Calculated properties

LiGaS2 [R3m, no. 160], Pb_{Li} center, substitution level 1/7; DFT-PBE (remark: doubtful); energy of substitution 2.40 eV
(100)-oriented MgZn2S2Se surface [I-4m2, no. 119], t_film = 6.0 Å; PBE+D3(BJ); calculated VBM–CBM gap 2.20 eV